First-principles data

At the r2SCAN+rVV10 level, the reaction O-Zr(C5H5)(NMe2)2* + H2O → O-Zr(C5H5)(NMe2)(OH)* + HNMe2 (co-reactant's ligand exchange; following O-H* + ZrCp(NMe2)3 → O-Zr(C5H5)(NMe2)2* + HNMe2; the grafted Zr is bonded to one O and one OH of the surface) on non-crystalline HfO<sub>2</sub> bearing 6.7 surface OH groups per nm² (1.19 nm² surface cell) (remark: one patch of a glass that a learned potential made) shows a position of the slab's highest filled level on the vacuum scale prior to the reaction step of -4.61 eV, an E<sub>LUMO</sub> of the slab vs. vacuum (before the step) of -1.48 eV, a vacuum-aligned highest occupied eigenvalue of the slab in the final state without any gas-phase product of -5.57 eV and an E<sub>LUMO</sub> − E<sub>vac</sub> of the slab after reaction, with any gaseous byproduct removed of -1.52 eV.
According to r2SCAN+rVV10, the reaction Zn-O-H* + Sn(NMe2)4 → Zn-O-Sn(NMe2)3* + HNMe2 (next cycle's ligand exchange; following O-H* + ZnMe2 → O-ZnMe* + CH4 and then O-ZnMe* + H2O → O-Zn(OH)* + CH4; the grafted Zn is bonded to one O and one OH of the surface) on α-cristobalite SiO<sub>2</sub>(101) with a single-silanol density of 4.9 nm⁻² (1.63 nm² surface cell) has a position of the slab's highest filled level on the vacuum scale prior to the reaction step of -7.45 eV, an E<sub>LUMO</sub> of the slab vs. vacuum (before the step) of -1.85 eV and a Δμ<sub>z</sub> per cell at the TS relative to the surface before reaction (z along the outward normal) of 0.59 e Å.
At the r2SCAN+rVV10 level, the etch step (*Si)2(*SiH)Si• + CH2F2(g) → (*Si)2(*SiH)SiF + CH2F(g) (the dangling bond taking F from CH2F2) on dimerized Si(100)-(2×1) with one terminal Si-H bond per dimer atom (1.18 nm² supercell) (remark: its k-points omit Γ, so the gap may be too wide) shows a vacuum-referenced highest occupied eigenvalue of the slab prior to the step of -5.10 eV, an energy of the lowest unoccupied state of the initial slab, referenced to vacuum of -3.97 eV and a vacuum-aligned highest occupied level of the product slab, free of gaseous products of -5.44 eV.
According to r2SCAN+rVV10, the reaction N-H* + SiH2Me2 → N-SiHMe2* + H2 (first ligand exchange) on β-Si<sub>3</sub>N<sub>4</sub>(0001) surface with 6.0 NH<sub>2</sub>/nm² and 6.0 NH/nm² (1.50 nm² surface cell) has a vacuum-aligned highest occupied eigenvalue of the slab in the final state without any gas-phase product of -4.44 eV, an E<sub>LUMO</sub> − E<sub>vac</sub> of the slab after reaction, with any gaseous byproduct removed of -0.59 eV and a change in outward dipole moment per cell from the pre-reaction to the post-reaction surface (any gaseous product removed) of -0.16 e Å.